DFT results

| compound | symmetry | case | functional | electronic density of states near the Fermi level (within about 0.4 eV) [states/eV per atom] |
|---|---|---|---|---|
| tetragonal Ru2Al3 | I4/mmm, #139 | As atom occupying a Ru lattice site (As_Ru), dopant: As, 25% | DFT-r2SCAN | 0.205 |